DFT results

1. hafnium(IV) carbide (Fm-3m), Cl_i, competing low-energy geometry, Cl_C plus the kicked-out C in an off-lattice position, Cl coordination: 6 Hf + 6 C, d(Cl–nearest ideal C site) = 0.04 Å: r²SCAN Cl vibrational energy ħω (lowest of three modes, frozen host lattice) 40 meV, Cl LVM energy (middle of 3 modes, fixed host) 42 meV, energy of the highest of the three local vibrational modes of Cl in a frozen host lattice 42 meV
2. W (Pm-3n), interstitial Cl, most stable site, Cl next to 5 W: r²SCAN Cl vibrational energy ħω (lowest of three modes, frozen host lattice) 52 meV, Cl LVM energy (middle of 3 modes, fixed host) 57 meV, energy of the highest of the three local vibrational modes of Cl in a frozen host lattice 57 meV
3. niobium(III) nitride (P-6m2), Cl_i migration, equilibrium configuration Cl replacing N (host N ejected), highest transition state on the [001] path, Cl with 3 N and 6 Nb nearest neighbours: r²SCAN lower Cl vibrational frequency ħω normal to the jump path in a rigid host lattice 63 meV, ħω of Cl (stiffer of two modes perpendicular to the path, fixed host) 65 meV
4. molybdenum hemicarbide (Pbcn), Cl at a vacancy trap on the Mo sublattice, Cl coordinated by 3 Mo and 4 C, host C displaced from the lattice sites: r²SCAN Cl vibrational energy ħω (lowest of three modes, frozen host lattice) 39 meV, Cl LVM energy (middle of 3 modes, fixed host) 41 meV, energy of the highest of the three local vibrational modes of Cl in a frozen host lattice 43 meV